a-SiO_x with x = 1.75 (simulation cell: Si40O70), reaction Si-O + HCl → Si-Cl + H-O of one molecule with one Si-O bond, cleavage of one 1.65 Å bond selected for a low-lying TS, attacked Si coordinated to 3 O and 1 Si, departing O to 2 Si, bond angle 146° at that O / rev-vdW-DF2 on r2SCAN+rVV10 geometries (remark: not checked against measurements; the glass is a bond-switching model) / energy of the molecule beside the bond before it reacts (relative to the free gas and the empty glass) -0.43 eV
a-Na2Si2O5, reaction Si-O + HF → Si-F + H-O of one molecule with one Si-O bond, one reaction site chosen for a low transition state: 1.57 Å bond, attacked Si 4-fold coordinated by O, leaving O linked to 1 Si and 3 Na, making angles of 94°, 99° and 127° with the bond / rev-vdW-DF2 on r2SCAN+rVV10 geometries (remark: not checked against measurements; a learned potential made the glass; other bonds change too; the search is unsure in glasses with a metal) / energy of the molecule beside the bond before it reacts (relative to the free gas and the empty glass) -0.74 eV
a-Zn2SiO4, reaction Si-O + NH3 → Si-NH2 + H-O of one molecule with one Si-O bond, one representative site: d(Si–O) = 1.61 Å, attacked Si neighbors 4 O, leaving O neighbors 1 Si + 2 Zn, ∠Si–O–X = 108°, 143° from this bond / rev-vdW-DF2 on r2SCAN+rVV10 geometries (remark: not checked against measurements; a learned potential made the glass; other bonds change too; the search is unsure in glasses with a metal) / energy of the molecule beside the bond before it reacts (relative to the free gas and the empty glass) 0.35 eV
amorphous WO3, reaction W-O + HBr → W-Br + H-O of one molecule with one W-O bond, at one 1.91 Å bond picked as typical, with the attacked W bonded to 5 O, and the leaving O to 2 W at an angle of 108° to the bond / r2SCAN+rVV10 (remark: not checked against measurements; a learned potential made the glass; its cells are open ones, with large voids; the search is unsure in glasses with a metal) / energy of the molecule beside the bond before it reacts (relative to the free gas and the empty glass) -0.59 eV
a-GeS2, reaction Ge-S + H2 → Ge-H + H-S of one molecule with one Ge-S bond, one representative site, d(Ge–S) = 2.26 Å, ∠Ge–S–Ge = 82°, attacked Ge bound to 4 S, leaving S to 2 Ge / rev-vdW-DF2 on r2SCAN+rVV10 geometries (remark: not checked against measurements; a learned potential made the glass) / energy of the molecule beside the bond before it reacts (relative to the free gas and the empty glass) 0.23 eV
amorphous GeSe, reaction Ge-Ge + HCl → Ge-Cl + H-Ge of one molecule with one Ge-Ge bond, at one 2.6 Å bond picked for a low transition state, with the attacked Ge bonded to 3 Se and 1 Ge, and the leaving Ge to 2 Se and 1 Ge at angles of 92° and 93° to the bond / r2SCAN+rVV10 (remark: not checked against measurements; a learned potential made the glass) / energy of the molecule beside the bond before it reacts (relative to the free gas and the empty glass) 0.03 eV
a-SiOC (9 at.% C, H-free, Si42C10O64 supercell), reaction Si-C + HCl → Si-Cl + H-C of one molecule with one Si-C bond, local geometry of one 1.88 Å bond selected for an energetically low transition state: target Si linked to 2 O and 2 C, outgoing C to 4 Si with back bonds at 87°, 109° and 139° to the reacting bond / PBE0-D3(BJ) on r2SCAN+rVV10 geometries (remark: not checked against measurements; the glass is a bond-switching model) / energy of the molecule beside the bond before it reacts (relative to the free gas and the empty glass) -0.43 eV
a-SiC:H (42 at.% H, Si40C44H60), reaction Si-Si + H2S → Si-SH + H-Si of one molecule with one Si-Si bond, at a representative 2.39 Å Si–Si bond, attacked Si coordinated by 1 H, 2 C and 1 Si, leaving Si by 2 C and 2 Si at 95°, 115° and 130° to the bond / rev-vdW-DF2 on r2SCAN+rVV10 geometries (remark: not checked against measurements; the glass is a bond-switching model) / energy of the molecule beside the bond before it reacts (relative to the free gas and the empty glass) 0.35 eV
SiO2 (amorphous, ordinary density, from bond switching), reaction Si-O + H2 → Si-H + H-O of one molecule with one Si-O bond, for one 1.64 Å Si–O bond chosen for its low-energy transition state, attacked Si coordinated by 4 O, leaving O by 2 Si, Si–O–Si angle 129° / r2SCAN on r2SCAN+rVV10 geometries (remark: not checked against measurements; the glass is a bond-switching model) / energy of the molecule beside the bond before it reacts (relative to the free gas and the empty glass) -0.02 eV
a-TeO2, reaction Te-O + NH3 → Te-NH2 + H-O of one molecule with one Te-O bond, one representative site, d(Te–O) = 1.99 Å, ∠Te–O–Te = 123°, attacked Te bound to 4 O, leaving O to 2 Te / r2SCAN on r2SCAN+rVV10 geometries (remark: not checked against measurements; a learned potential made the glass; other bonds change too) / energy of the molecule beside the bond before it reacts (relative to the free gas and the empty glass) 0.36 eV
a-Si2N2O, reaction Si-O + H2S → Si-SH + H-O of one molecule with one Si-O bond, scission of one 1.63 Å bond chosen for its low-lying transition state, with 3 O and 1 N around the attacked silicon and 2 Si subtending 122° at the leaving oxygen / r2SCAN+rVV10 (remark: not checked against measurements; a learned potential made the glass) / energy of the molecule beside the bond before it reacts (relative to the free gas and the empty glass) 0.03 eV
a-SiBCN (8 at.% H, Si28B24N54C8H10 supercell), reaction B-C + HBr → B-Br + H-C of one molecule with one B-C bond, at one 1.61 Å bond picked for a low transition state and for a low product, with the attacked B bonded to 2 N and 1 C, and the leaving C to 4 B at angles of 109°, 111° and 118° to the bond / rev-vdW-DF2 on r2SCAN+rVV10 geometries (remark: not checked against measurements; the glass is a bond-switching model; this glass's gap and easiest reactions may be those of defects) / energy of the molecule beside the bond before it reacts (relative to the free gas and the empty glass) -0.77 eV
a-GeSe2, reaction Se-Se + CH3OH → Se-OCH3 + H-Se of one molecule with one Se-Se bond, chosen typical bond 2.34 Å, attacked Se 1×Se + 1×Ge, leaving Se 1×Se + 1×Ge at 98° to the bond / PBE0-D3(BJ) on r2SCAN+rVV10 geometries (remark: not checked against measurements; a learned potential made the glass; counted from a lower form of the glass) / energy of the molecule beside the bond before it reacts (relative to the free gas and the empty glass) -0.55 eV
borosilicate glass with an atomic ratio B:Si = 4:15 (modeled as Si30B8O72), reaction B-O + H2 → B-H + H-O of one molecule with one B-O bond, one site picked for a low-lying product, d(B–O) = 1.38 Å, ∠B–O–B = 130°, attacked B bound to 3 O, leaving O to 2 B / r2SCAN+rVV10 (remark: not checked against measurements; the glass is a bond-switching model) / energy of the molecule beside the bond before it reacts (relative to the free gas and the empty glass) -0.10 eV
amorphous Ta2O5, reaction Ta-O + HBr → Ta-Br + H-O of one molecule with one Ta-O bond, at one 1.93 Å bond picked as typical, with the attacked Ta bonded to 5 O, and the leaving O to 2 Ta at an angle of 135° to the bond / PBE0-D3(BJ) on r2SCAN+rVV10 geometries (remark: not checked against measurements; a learned potential made the glass; other bonds change too; the search is unsure in glasses with a metal; includes a lasting rearrangement of the glass) / energy of the molecule beside the bond before it reacts (relative to the free gas and the empty glass) 2.67 eV
amorphous Hf2Si2O5N2, reaction Si-O + HBr → Si-Br + H-O of one molecule with one Si-O bond, at one 1.61 Å bond picked for a low transition state, with the attacked Si bonded to 3 O and 1 N, and the leaving O to 2 Si at an angle of 176° to the bond / rev-vdW-DF2 on r2SCAN+rVV10 geometries (remark: not checked against measurements; a learned potential made the glass; other bonds change too; the search is unsure in glasses with a metal) / energy of the molecule beside the bond before it reacts (relative to the free gas and the empty glass) 0.64 eV
hydrogenated amorphous SiCN with 21 atomic percent hydrogen (simulated as Si46N32C26H28), reaction Si-H + H2 → Si-H + H2 of one molecule with one Si-H bond, d(Si–H) = 1.46 Å at one site picked for a low product energy, attacked Si coordination 1 H + 2 N + 1 C, leaving H coordination 1 Si / rev-vdW-DF2 on r2SCAN+rVV10 geometries (remark: not checked against measurements; the glass is a bond-switching model; this glass's gap and easiest reactions may be those of defects) / energy of the molecule beside the bond before it reacts (relative to the free gas and the empty glass) -0.18 eV
hydrogenated amorphous carbon (a-C:H, 36 at.% H, C96H54 cell), reaction C=C + HCl → C(Cl)-CH of one molecule with one C=C bond, at one 1.32 Å bond picked as typical, with the attacked C bonded to 3 C, and the double bond's other C to 1 H and 2 C at angles of 117° and 122° to the bond / r2SCAN on r2SCAN+rVV10 geometries (remark: not checked against measurements; the glass is a bond-switching model) / energy of the molecule beside the bond before it reacts (relative to the free gas and the empty glass) 1.37 eV
carbon-bridged OSG (SiCOH) with bridging CH2:O = 1:3 (model Si32C16O48H32), reaction Si-C + HBr → Si-Br + H-C of one molecule with one Si-C bond, attack on Si bonded to 2 O and 2 C, cleaving one typical 1.85 Å bond to C that carries 2 H and 2 Si, at 110°, 110° and 111° to that bond / r2SCAN+rVV10 (remark: not checked against measurements; the glass is a bond-switching model) / energy of the molecule beside the bond before it reacts (relative to the free gas and the empty glass) -0.54 eV
BPSG dielectric containing three boron and two phosphorus atoms per 14 silicon atoms (represented by Si28B6P4O75), reaction Si-O + HCl → Si-Cl + H-O of one molecule with one Si-O bond, for one 1.61 Å Si–O bond chosen for its low-energy transition state, attacked Si coordinated by 4 O, leaving O by 2 Si, Si–O–Si angle 140° / r2SCAN on r2SCAN+rVV10 geometries (remark: not checked against measurements; the glass is a bond-switching model) / energy of the molecule beside the bond before it reacts (relative to the free gas and the empty glass) 0.30 eV
a-La2Si2O7, reaction Si-O + NH3 → Si-NH2 + H-O of one molecule with one Si-O bond, one scissile bond of 1.64 Å chosen for a low-energy product, 4 O around the attacked Si, 1 Si and 2 La around the leaving O at 86° and 165° to the scissile bond / r2SCAN on r2SCAN+rVV10 geometries (remark: not checked against measurements; a learned potential made the glass; other bonds change too; the search is unsure in glasses with a metal) / energy of the molecule beside the bond before it reacts (relative to the free gas and the empty glass) -0.85 eV
a-In2O3, reaction In-O + H2 → In-H + H-O of one molecule with one In-O bond, at one 2.05 Å bond selected for low product energy, attacked In coordinated by 5 O, leaving O by 3 In, In–O–In angles of 100° and 141° to the breaking bond / PBE0-D3(BJ) on r2SCAN+rVV10 geometries (remark: not checked against measurements; a learned potential made the glass; the search is unsure in glasses with a metal) / energy of the molecule beside the bond before it reacts (relative to the free gas and the empty glass) 0.72 eV
hydrogenated amorphous silicon, with 10% H (modelled as H12Si108), reaction Si-H + CH3OH → Si-OCH3 + H2 of one molecule with one Si-H bond, at one 1.49 Å bond picked for a low product, with the attacked Si bonded to 1 H and 3 Si, and the leaving H to 1 Si / r2SCAN on r2SCAN+rVV10 geometries (remark: not checked against measurements; a learned potential made the glass; some cells of the glass have a lower form) / energy of the molecule beside the bond before it reacts (relative to the free gas and the empty glass) 0.19 eV
a-SiOCN (11 at.% H, Si40O40N18C10H14 supercell), reaction Si-C + HBr → Si-Br + H-C of one molecule with one Si-C bond, for cleavage of one typical 1.86 Å bond between the Si under attack (bound to 2 O, 1 N, 1 C) and the departing C (bound to 2 H, 2 Si, at 109°, 110° and 112° to that bond) / PBE0-D3(BJ) on r2SCAN+rVV10 geometries (remark: not checked against measurements; the glass is a bond-switching model) / energy of the molecule beside the bond before it reacts (relative to the free gas and the empty glass) -0.64 eV